DFT results

1. CoPdAs (space group P4/nmm, tetragonal): r2SCAN heat of formation -0.28 eV per atom
2. CaMg<sub>2</sub>In (space group Pmmn, orthorhombic): r2SCAN mean Bader atomic volume of calcium 16.7 Å3, mean Bader atomic volume of magnesium 15.2 Å3, mean Bader atomic volume of indium 58.6 Å3
3. Sr<sub>2</sub>Pt<sub>3</sub>AlSi<sub>4</sub> (space group P-4m2, tetragonal): r2SCAN heat of formation -0.87 eV per atom
4. CsBaSiO<sub>3</sub>(OH) (space group P2<sub>1</sub>, monoclinic): r2SCAN average electron effective mass 0.51 m₀
5. Ca<sub>2</sub>Al<sub>2</sub>Ge<sub>3</sub> (space group C2/m, monoclinic): r2SCAN Ge–Ge nearest-neighbor distance 2.44 Å, first-neighbor distance r(Al–Ge) 2.54 Å, first-neighbor distance r(Ca–Ge) 3.00 Å
6. ScCo<sub>12</sub>B<sub>6</sub> (space group R-3m, rhombohedral): r2SCAN electronic DOS at the Fermi energy 0.68 per eV per atom
7. BaSrSiO4 (space group P212121): r2SCAN Sr quadrupolar coupling constant C<sub>Q</sub> (absolute value) 35.7 MHz, highest-frequency Sr NQR line 5.88 MHz, zz component of the Si electric-field-gradient tensor in its principal axis system -1.01 ×10²¹ V/m², electric field gradient asymmetry η at the silicon nucleus 0.30
8. K<sub>6</sub>(SeO<sub>5</sub>)(SeO<sub>4</sub>) (space group P4<sub>1</sub>2<sub>1</sub>2, tetragonal): r2SCAN mean Bader charge on potassium atoms 0.85 e, mean Bader charge on selenium atoms 2.86 e, mean Bader charge on oxygen atoms -1.20 e
9. Sn<sub>3</sub>Se<sub>4</sub> (space group R-3m, rhombohedral): r²SCAN+rVV10 unscreened free-electron (Drude) plasma energy 2.51 eV, lowest of the three principal unscreened plasma energies 1.70 eV, lowest plasmon frequency 1.29 eV, transparency bandwidth above the plasmon resonance 0.00 eV, solar absorptance of an opaque sample 54 %, luminous transmittance of a 10 nm thick film 30 %
10. MgPd<sub>3</sub>Ag (space group C2/c, monoclinic): r2SCAN bulk modulus K 134 GPa
11. BSe (space group Fmm2, orthorhombic): r²SCAN+rVV10 E_above_hull 33 meV per atom, cohesive energy (E<sub>coh</sub>) 4.71 eV per atom, ρ<sub>calc</sub> 4.52 g/cm³
12. C<sub>6</sub>H<sub>10</sub>N<sub>4</sub>O<sub>6</sub> (space group C2/c, monoclinic): r²SCAN+rVV10 heat of formation -0.30 eV per atom
13. Rb<sub>2</sub>NaUCl<sub>6</sub> (space group P2<sub>1</sub>/c, monoclinic): r²SCAN+U m<sub>e</sub>* (11° from c*) 42 m₀
14. Ca<sub>2</sub>Ni<sub>6</sub>SiC (space group R-3m, rhombohedral): r2SCAN (remark: metallic, and in good metals electrons carry most of the heat) Pugh ratio (K/G) 2.51, v<sub>l</sub> 6.06 km s⁻¹, transverse elastic wave velocity v<sub>t</sub> 3.09 km s⁻¹, v<sub>m</sub> 3.46 km s⁻¹, Debye temperature T<sub>D</sub> 432 K, minimum lattice contribution to the thermal conductivity 1.2 W/mK
15. Fe6AlSi (space group Cmmm): r2SCAN first-neighbor distance r(Fe–Al) 2.53 Å, Fe–Fe nearest-neighbor distance 2.53 Å, first-neighbor distance r(Fe–Si) 2.53 Å
16. Sc<sub>5</sub>ZnSn<sub>3</sub> (space group P6<sub>3</sub>/mcm, hexagonal): r2SCAN Sn 5p PDOS per atom integrated over occupied states 3.4, centroid of the occupied Sn 5p PDOS (E<sub>F</sub> = 0) -2.47 eV
17. HfNiZn (space group P-62m): r2SCAN (remark: metallic, and in good metals electrons carry most of the heat) Pugh ratio (K/G) 3.04, v<sub>l</sub> 4.46 km s⁻¹, transverse elastic wave velocity v<sub>t</sub> 2.13 km s⁻¹, v<sub>m</sub> 2.40 km s⁻¹, Debye temperature T<sub>D</sub> 289 K, minimum lattice contribution to the thermal conductivity 0.80 W/mK
18. AgHgBr<sub>4</sub> (space group C2/m, monoclinic): HSE06 calculated electronic band gap 0.38 eV
19. Zn<sub>2</sub>GaAl<sub>4</sub> (space group R-3m, rhombohedral): r2SCAN heat of formation 0.05 eV per atom
20. Sr<sub>3</sub>NI<sub>3</sub> (space group C2/m, monoclinic): r²SCAN+rVV10 atomic volume 35.4 Å^3/atom
21. EuScSi<sub>2</sub>O<sub>7</sub> (space group C2, monoclinic): r2SCAN magnetisation μ<sub>0M</sub> 0.51 T
22. CaMgIn (space group Pnma, orthorhombic): r2SCAN interband contribution to ε<sub>2</sub> at 3 eV 8.2, interband contribution to ε<sub>2</sub> at 5 eV 4.3
23. LiOH (space group P4/nmm, tetragonal): r²SCAN+rVV10 m<sub>n</sub>* parallel to the (001) plane 0.67 m₀, conduction-band effective mass along c 0.72 m₀
24. Ti12Nb6Ir (space group R-3): r2SCAN first-neighbor distance r(Ti–Nb) 2.73 Å, Ti–Ti nearest-neighbor distance 2.74 Å, first-neighbor distance r(Nb–Ir) 2.75 Å
25. CsIn<sub>2</sub>TiCl<sub>6</sub> (space group C2/m, monoclinic): HSE06 calculated minimum direct band gap 2.67 eV
26. monoclinic Sr₆AgN (space group #12): r²SCAN+rVV10 ρλ along the worst axis 75.7 ×10⁻¹⁶ Ω m², transport spin polarisation -7 %
27. LaY<sub>3</sub>Pt<sub>2</sub> (space group Pmc2<sub>1</sub>, orthorhombic): r2SCAN bare plasma frequency ω<sub>pl</sub> 2.11 eV, Fermi-surface rms average of v<sub>F</sub> 2.26 ×10⁵ m/s, interconnect figure of merit ρλ 27.3 ×10⁻¹⁶ Ω m², lowest plasma frequency ω<sub>p</sub> 1.62 eV, maximum plasma energy ħω_p 2.54 eV, product of resistivity and electron mean free path along the most favourable axis 20.1 ×10⁻¹⁶ Ω m²
28. LaFeSi<sub>2</sub> (space group Pnma, orthorhombic): r2SCAN magnetic moment 0.00 μB/atom
29. CaLaY<sub>2</sub>Ru (space group P4/mmm, tetragonal): r2SCAN unscreened free-electron (Drude) plasma energy 2.92 eV, lowest of the three principal unscreened plasma energies 2.66 eV, lowest plasmon frequency 10.57 eV, plasmonic quality factor −ε<sub>1</sub>/ε<sub>2</sub> at 633 nm 0.26, solar absorptance of an opaque sample 43 %, luminous transmittance of a 10 nm thick film 34 %
30. La<sub>2</sub>Cu<sub>2</sub>Ge (space group C2/m, monoclinic): r2SCAN stiffness coefficient c<sub>11</sub> 87.9 GPa, stiffness coefficient c<sub>12</sub> 55.0 GPa, stiffness coefficient c<sub>13</sub> 35.5 GPa, stiffness coefficient c<sub>22</sub> 111 GPa, stiffness coefficient c<sub>23</sub> 38.2 GPa, stiffness coefficient c<sub>33</sub> 81.4 GPa
31. Hf<sub>3</sub>Pt<sub>2</sub>Si<sub>3</sub> (space group Cmcm, orthorhombic): r2SCAN ρλ along the worst axis 26.1 ×10⁻¹⁶ Ω m²
32. YCuGa (space group C2/m, monoclinic): r2SCAN stiffness coefficient c<sub>11</sub> 134 GPa, stiffness coefficient c<sub>12</sub> 57.3 GPa, stiffness coefficient c<sub>13</sub> 50.1 GPa, stiffness coefficient c<sub>22</sub> 181 GPa, stiffness coefficient c<sub>23</sub> 50.9 GPa, stiffness coefficient c<sub>33</sub> 162 GPa